{"compound": "CuPt6Fe5", "space_group": "Cmmm", "method": "DFT-r2SCAN", "g(E_F) [per eV per atom]": 0.45}
{"compound": "Zn3Mn2Mo4C3", "space_group": "C2/c", "method": "DFT-r2SCAN", "g(E_F) [per eV per atom]": 0.50}
{"compound": "In5CrSr", "space_group": "P4/mmm", "method": "DFT-r2SCAN", "g(E_F) [per eV per atom]": 0.38}
{"compound": "LaScPd2Si2", "space_group": "P-3m1", "method": "DFT-r2SCAN", "g(E_F) [per eV per atom]": 0.37}
{"compound": "PtHf2Ge2", "space_group": "C2/m", "method": "DFT-r2SCAN", "g(E_F) [per eV per atom]": 0.29}
{"compound": "NiCuSe4", "space_group": "C2/m", "method": "DFT-r2SCAN", "g(E_F) [per eV per atom]": 0.38}
{"compound": "MnLaB4", "space_group": "Pbam", "method": "DFT-r2SCAN", "g(E_F) [per eV per atom]": 0.24}
{"compound": "Sn2LaSr", "space_group": "P4/mmm", "method": "DFT-r2SCAN", "g(E_F) [per eV per atom]": 0.54}
{"compound": "AlPd8Sb2", "space_group": "C2/m", "method": "DFT-r2SCAN", "g(E_F) [per eV per atom]": 0.34}
{"compound": "La2Pt6As", "space_group": "C2/m", "method": "DFT-r2SCAN", "g(E_F) [per eV per atom]": 0.37}
{"compound": "CuPt3Sr2", "space_group": "R-3m", "method": "DFT-r2SCAN", "g(E_F) [per eV per atom]": 0.49}
{"compound": "AlAg2TeSe4", "space_group": "P1", "method": "r2SCAN+rVV10", "g(E_F) [per eV per atom]": 0.37}
{"compound": "PtCoSc4", "space_group": "C2/c", "method": "DFT-r2SCAN", "g(E_F) [per eV per atom]": 0.80}
{"compound": "ZnCoFe2N", "space_group": "P4/mmm", "method": "DFT-r2SCAN", "g(E_F) [per eV per atom]": 0.54}
{"compound": "AuSc2YO", "space_group": "P4/mmm", "method": "DFT-r2SCAN", "g(E_F) [per eV per atom]": 0.72}
{"compound": "Ru2Rh3Pt", "space_group": "Cmcm", "method": "DFT-r2SCAN", "g(E_F) [per eV per atom]": 1.08}
{"compound": "Ag2SrLi2Sb2", "space_group": "R-3m", "method": "DFT-r2SCAN", "g(E_F) [per eV per atom]": 0.078}
{"compound": "Hf2MoSb", "space_group": "P4/mmm", "method": "DFT-r2SCAN", "g(E_F) [per eV per atom]": 0.55}
{"compound": "ZnNiTi4", "space_group": "P4/mmm", "method": "DFT-r2SCAN", "g(E_F) [per eV per atom]": 0.69}
{"compound": "MgCa3Sr", "space_group": "Pm-3m", "method": "DFT-r2SCAN", "g(E_F) [per eV per atom]": 0.99}
{"compound": "Pa2CsS5", "space_group": "Immm", "method": "r2SCAN+rVV10", "g(E_F) [per eV per atom]": 0.28}
{"compound": "La3As2Te", "space_group": "P-3m1", "method": "r2SCAN+rVV10", "g(E_F) [per eV per atom]": 0.28}
{"compound": "PtPd3Mo2", "space_group": "Pmm2", "method": "DFT-r2SCAN", "g(E_F) [per eV per atom]": 0.66}
{"compound": "V6FeNi", "space_group": "Pm-3", "method": "DFT-r2SCAN", "g(E_F) [per eV per atom]": 0.69}
{"compound": "Ba6Ge2ON", "space_group": "Fm-3m", "method": "r2SCAN+rVV10", "g(E_F) [per eV per atom]": 0.72}
{"compound": "RhMgGd4", "space_group": "F-43m", "method": "DFT-r2SCAN", "g(E_F) [per eV per atom]": 0.65}
{"compound": "RuNiY6", "space_group": "Pmc2_1", "method": "DFT-r2SCAN", "g(E_F) [per eV per atom]": 1.12}
{"compound": "nickeline (NiAs)", "space_group": "P63/mmc", "method": "DFT-r2SCAN", "g(E_F) [per eV per atom]": 0.46}
{"compound": "PdNi3ZrHf2As4", "space_group": "Pm", "method": "DFT-r2SCAN", "g(E_F) [per eV per atom]": 0.12}
{"compound": "4H-CrBaO3", "method": "r2SCAN+U", "g(E_F) [per eV per atom]": 0.60}
{"compound": "Hf2W2C3", "space_group": "C2/m", "method": "DFT-r2SCAN", "g(E_F) [per eV per atom]": 0.37}
{"compound": "ZrPd7Sb2", "space_group": "I4/mmm", "method": "DFT-r2SCAN", "g(E_F) [per eV per atom]": 0.32}